Computed values

Compound, System, Method, Remark, Adsorption energy (negative if bound) [eV]
AlMe3 adsorbed on amorphous SiO2 with 2.1 OSiMe3 and 2.1 OH per nm², "coverage 0.69 per nm², intact", r2SCAN+rVV10, "not checked against measurements; distant slab atoms move, so it may depend on the cell's size; one small patch, and a learned potential made the glass; counts from the monomer, though the vapour can be largely dimers; the surface is metastable, as it has a lower form", -1.13